detailed balance with unit sticking on r2SCAN+rVV10//rev-vdW-DF2 gives adsorbed Ir(CH2CHCH2)3 on Ir(100) (remark: the same calculation in rev-vdW-DF2 missed its lab check on binding energies) a log10 k_des (s⁻¹) at 200 °C of -5.6, a log10 k_des (s⁻¹) at 300 °C of -1.5 and a log10 k_des (s⁻¹) at 400 °C of 1.4.
HSE06-D3(BJ)//r2SCAN+rVV10 gives the etch step (*Si)(*SiF)2SiF + F2(g) → (*Si)(*SiF)SiF2 + *SiF2 (F2 breaking the Si-Si chain bond) on F-Si(110) surface with each top Si atom singly terminated (supercell cross-section 1.25 nm²) (remark: not checked against measurements; the molecule's second half may instead land elsewhere or escape) an E(product) − E(separated reactants) of -6.66 eV.
r2SCAN with a full core hole gives an O atom (neighbours In at 2.09 Å (which has 5 O), In at 2.09 Å (5 O), Zn at 2.17 Å (5 O), In at 2.39 Å (7 O)) in a-InGaZnO (In:Ga:Zn = 3:2:1) (quenched sample no. 6, free of defects, convolved with a 1 eV broadening function, energies calibrated on the observed peak of ZnO) (remark: not checked against measurements; a learned potential made the glass) an absolute height of the 1st of 5 peaks in the oxygen K-edge absorption spectrum of 1.09 Mb, a peak absorption cross section at the oxygen K edge (2nd peak out of 5) of 0.79 Mb, an O K-edge absorption cross section at the 3rd of 5 peaks of 0.51 Mb, a σ_abs at the 4th of 5 O K-edge maxima of 0.52 Mb and a σ_abs at the 5th of 5 O K-edge maxima of 0.47 Mb.
HSE06 on r2SCAN geometries predicts that an O atom (bonded to 1 In and 3 Zn at 1.96 to 2.25 Å) in amorphous In-Zn oxide (In:Zn = 1:5) (defect-free, quenched sample 3) (remark: such values missed their lab check; a learned potential made the glass) has an oxygen-17 quadrupolar coupling C_Q of 2.26 MHz.
rev-vdW-DF2 gives the sublimation Ga2(C4H7O3)2(Me)4(s) → Ga2(C4H7O3)2(Me)4(g) (C4H7O3 has SMILES COC(=O)C(C)[O-]) (crystal of discrete molecules, P21, 2 f.u. per primitive cell) (remark: this method missed its lab check on differences between like compounds) a Δ_subE_ZPE of -4.7 kJ/mol.
binary-encounter-Bethe (BEB) theory on G0W0 levels//ωB97X-D3(BJ) gives gaseous GeMeF2 (name: difluoro(methyl)germanium) (remark: this method missed its lab check) a maximum total electron-impact ionization cross section of 8.24 Å².
r2SCAN ΔSCF on r2SCAN+rVV10 geometries predicts that a surface Cu atom (bonded to 8 Cu, and to O of the adsorbate; level with the adsorbate-free surface's top heavy atom; one of 6 alike) beside reacted H2O2 (split into 2 × OH (on Cu)) on adsorbate-free Cu (100) facet (at a coverage of 0.99/nm²) (remark: other products may be lower) has a Cu 2p3/2 core-level binding energy (CLBE, Fermi-level reference, aligned to one measured peak) of 932.37 eV, an E_B(Cu 2p3/2) − E_B(substrate Cu 2p3/2) of -0.43 eV, a Cu 2p3/2 XPS shift due to initial-state effects, measured from the substrate's own peak of -0.69 eV and a Cu 2p3/2 core-level shift from the substrate line (final-state part only) of 0.26 eV.
r2SCAN on HSE06 geometries predicts that the O-C pair (O_N–C_N) in wurtzite AlN (P6_3mc) (charge -1, spin 1/2, about Cs symmetry, nucleus: Al with 4 N at 1.89 to 1.93 Å, 2.94 Å from the atom with the most spin) (remark: this charge is never the stable one) has a ²⁷Al quadrupolar coupling constant of -2.62 MHz and a site spin magnetisation (Voronoi-cell integration) of 0.054 electrons.